Calculated properties

DFT (PBEsol) run on SrCaFe2O4 [P4/mmm], 1 + 1 superlattice finished: density = 5.213 g/cm³, mean distance to the nearest neighbour = 2.065 Å, lattice constant a = 3.817 Å, lattice constant c = 6.633 Å, mean distance from Sr to its 8 nearest neighbours = 2.603 Å, mean distance from Ca to its 8 nearest neighbours = 2.456 Å
r2SCAN meta-GGA run on SrLaPd4Ge4 [P4/mmm], 1 + 1 superlattice finished: density = 7.953 g/cm³, mean distance to the nearest neighbour = 2.695 Å, lattice constant a = 4.385 Å, lattice constant c = 10.23 Å, mean distance from La to its 16 nearest neighbours = 3.356 Å, mean distance from Sr to its 16 nearest neighbours = 3.373 Å